CoCuO₄ (Cmmm) | PBEsol+SOC | calculated Eg: 0.00 eV
scheelite lutetium niobate | PBEsol0 | calculated Eg: 6.20 eV
PNO₂F₆ (C2/m), at 0.5 GPa | HSE06+D3 | calculated Eg: 5.79 eV
LuYAsSb (R3m), on the lattice of LaYAsSb | r²SCAN+D3(BJ) | calculated Eg: 0.00 eV